Computed values

compound & system & theory & remark & E$_{C}$ − E$_{F}$ at the interface that the polarisation points away from [eV] & electron Schottky barrier height with polarization pointing toward the interface [eV] & Schottky barrier for holes Φ$_{Bp}$ (P away from the contact) [eV] & E$_{F}$ − E$_{V}$ at the interface that the polarisation points towards [eV] \\
\hline
wurtzite-type AlN(0001) capacitor with N-terminated VN(111) electrodes at zero bias & 8 cation layers thick, rock-salt VN strained to match the film, abrupt interfaces, single domain & PBEsol on r2SCAN+rVV10 geometries & the same calculation in HSE06 missed its lab check; the electrode is strained by up to 5.6%; an electrode reconstructed & 3.02 & 3.50 & 1.22 & 0.74 \\
shorted Hf$_{0.5}$Zr$_{0.5}$O$_{2}$-based FeCAP (Pca21 phase, (001) orientation) with CoSi$_{2}$(001) electrodes terminated by cobalt & t = 8 cation layers, ordered alloy, fluorite CoSi$_{2}$ strain-matched to the film, abrupt monodomain model, P = 0 for cubic fluorite & RPBE on r2SCAN+rVV10 geometries & the same calculation in HSE06 missed its lab check; the electrode is strained by up to 5.1% & 1.42 & 2.51 & 2.76 & 1.67 \\